Computed values

an isolated system of one neutral manganese atom and one neutral cesium atom (state: lowest found, energy reference: free atoms) was studied in scalar-relativistic Hartree-Fock (remark: not checked against measurements), where its V(r = 0.3 Å) equals 8521.3 eV, its V(r = 0.35 Å) equals 5770.0 eV, its V(r = 0.4 Å) equals 4058.4 eV, its V(r = 0.45 Å) equals 2915.3 eV, its V(r = 0.5 Å) equals 2092.9 eV and its V(r = 0.6 Å) equals 1133.5 eV.
Within transition-state theory on HSE06-D3(BJ)//r2SCAN+rVV10, the reaction Ru(tmm)(CO)3 → Ru(tmm)(CO)2* + CO (Ru(tmm)(CO)3 = tricarbonyl(trimethylenemethane)ruthenium) at a full inhibitor layer of aniline (bound by aniline + OH* → C6H6N* + H2O; 3.9 per nm²) on amorphous Ta2O5 with 4.7 OH per nm² (1.27 nm² cell, gas at 10 Pa) (remark: not checked against measurements; from a constrained structure, not a true saddle; one patch of a glass that a learned potential made; the final products' energy is unknown; the slab has a lower form; with estimated vibrations) is found to have a log10(net TOF / s⁻¹) at 150 °C, without competing reactions of -44.6, a log10(net TOF / s⁻¹) at 250 °C, without competing reactions of -36.3 and a log10(net TOF / s⁻¹) at 350 °C, without competing reactions of -30.6.
Within HSE06 on r2SCAN geometries, 1.5×10²¹ cm⁻³ Sb-doped Si3Ge (P-4m2 host, Si-site dopant fraction 4.17%) (ordered alloy, periodic array of neutral dopants, site beside 2 Si and 2 Ge, at the undoped r2SCAN lattice, site symmetry mm2, no spin-orbit coupling) (remark: not checked against measurements; another form is close in energy, and other methods may prefer it) is found to have a host-core-aligned shift of the valence band maximum (VBM) with doping of -0.074 eV, a spectral weight retained by the valence band edge of 98 %, a Sb contribution to the valence band maximum of 6.1 %, a CBM shift upon doping, with host-core alignment of -0.143 eV, an unfolded spectral weight of the conduction band minimum of 98 % and a Sb character of the CBM of 5.2 %.
Within r2SCAN+rVV10, a free-standing (011) film of 8 cation layers cut from polar orthorhombic (Pca21) HfO2 (polar axis c, with 1 H2O taken up on each face and 1 × (H⁺ taken off on the positive face and H⁺ added on the negative face) per 37 Å² cell) (remark: not checked against measurements) is found to have a longitudinal surface stress along the 5.22 Å edge of the surface cell (negative if compressive) of -0.49 N/m, a surface stress τ transverse to the 5.22 Å unit-cell edge (τ > 0 tensile) of 2.14 N/m and a shear surface stress along the 5.22 Å cell edge (absolute value) of 0.22 N/m.
hydrogen interstitial in the subsurface region of Rh(110) (1.6 H atoms/nm², lowest-energy site 2.15–4.3 Å below the surface) was studied in rev-vdW-DF2, where its height h of H above the top atoms of the bare surface equals -3.88 Å, its r(H–nearest Rh) equals 1.92 Å and its Bader charge on H equals -0.06 e.
An O vacancy paired with a C substitutional on O (V_O–C_O) in hafnium zirconate (HfZrO4) (Pc) (polar orthorhombic phase, Hf and Zr in alternate (001) planes, charge -1, spin 1/2, on the O site with 1 Hf and 2 Zr at a mean 2.11 Å and the O site with 2 Hf and 2 Zr at a mean 2.19 Å, about C1 symmetry, nucleus: Zr with 6 O at 2.11 to 2.23 Å, with the most spin) was studied in HSE06 (remark: this charge is never the stable one), where its f-orbital spin population in the atom's PAW sphere equals 0.001 electrons.
Within r2SCAN, an additional Mo atom in phosphosilicate glass (PSG) containing one P atom for every eight Si atoms (q = +1, ensemble mean over amorphous models, lowest-energy site in each) (remark: this method missed its lab check; the glass is a bond-switching model) is found to have a nearest-neighbour distance from Mo of 1.91 Å.
the aqueous cleavage of the Si-Si bond of Si(SiH3)(CH3)(OH)-SiH3 (a cluster model of silicon with carbon) by HF (explicit solvation by 3 further H2O, 1 mol dm⁻³ etchant, by an associative mechanism) was studied in ωB97M-V/SMD//B3LYP-D4 (remark: this method missed its lab check; the change with temperature is unreliable), where its effective activation Gibbs energy at 80 °C (maximum rise above the lowest preceding minimum, reactants included) equals 93.0 kJ mol⁻¹ and its log10 of the reaction rate per bond in 1/s from the Eyring equation at 80 °C with 1 M etchant equals -0.9.